DFT results

TiSi2O6 in #5; PW91; calculated Eg 4.10 eV
MgZnO2 in P-4m2, +1% biaxial strain in the (001) plane; DFT (LDA) (remark: without LO-TO splitting); highest Γ-point phonon frequency 561 cm-1
Nb4TaVC2N4 in #8, -1% strain applied along the [100] axis; PET-OMat-S (machine-learned potential); elastic strain energy 1.527 meV per atom; uniaxial stress (+ tensile, − compressive) -4.675 GPa
Tl9Sb2AsS9 in P3m1, +2% biaxial strain in the (11-20) plane; DFT-PBE; calculated Eg 1.58 eV
Ti6Co3Al7 in Pmm2, at 10 GPa; WC; magnetic moment 0.00 μB per atom
SnZnO2 in #187; DFT-PBE; atomic volume 15.9 Å^3/atom
cubic perovskite caesium magnesium fluoride; DFT-PBEsol; atomic volume 14.6 Å^3/atom
Ta2TiC3 in #164, -2.25% biaxial strain parallel to (11-20); DFT-PBEsol (remark: doubtful: the average over energy may be far from the value at the Fermi level itself, and can even change the other way); average DOS within approximately ±0.2 eV of the Fermi level 0.317 states/eV per atom